First-principles data

Crystal  Symmetry  System  Theory  Remark  ΔE$_{sub}$ [eV]
Ca$_{3}$WN$_{3}$  P6$_{3}$/m, no. 176  phosphorus replacing nitrogen, substitution level 1/12  HSE06 hybrid DFT  -  0.93
YRu$_{2}$CP  C2/c, no. 15  calcium replacing yttrium, substitution level 1/6  GGA-PBEsol  -  1.07
Hf4ZrC4N  R3m  Ti substituting for Zr, 1 in 4  r2SCAN meta-GGA  -  0.49
K$_{2}$MgH$_{4}$Cr$_{2}$O$_{10}$  P-1, no. 2  tantalum replacing chromium, substitution level 1/6  HSE06 hybrid DFT  -  -1.65
In$_{2}$GaP$_{2}$Sb  I-4m2, no. 119  lead replacing indium, substitution level 1/10  DFT-LDA  doubtful: it includes the strain energy of another functional's geometry  1.28
Pt2AgCuAl4  Pmm2  Cd substituting for Al (site 4 of 4), 1 in 16  GGA-PBEsol  -  0.65
MgNiP$_{2}$O$_{7}$  C2, no. 5  arsenic replacing oxygen (site 1 of 4), substitution level 1/21  r2SCAN meta-GGA  -  7.37
MgLa$_{4}$Ru  F-43m, no. 216  iron replacing ruthenium, substitution level 1/4  r2SCAN meta-GGA  -  1.93